First-principles data

Mg2GeSiO6 in R3, #146
functional: SevenNet-0+D3(BJ) (machine-learned potential)
min. optical phonon freq. at Γ (imag. as negative): 230.8 1/cm